Computed values

an extra Sb atom in organosilicate glass (SiCOH) with CH$_2$ as a quarter of its bridges (q = -1, average of the lowest-energy sites of the cells) was studied in r2SCAN (remark: this method missed its lab check; the glass is a bond-switching model), where its distance from Sb to its nearest atom equals 1.88 Å. Within PBEsol, Sb solute substituting for Mo at the edge dislocation with Burgers vector 1/2⟨111⟩ in Mo (No. 229) (1/2⟨111⟩(110) slip system, dislocation line along ⟨112⟩, one defect every 7.7 Å along the dislocation) is found to have a distance from Sb to its nearest atom (in the bulk) of 2.77 Å and a Löwdin charge of Sb (in the bulk) of 0.05 e.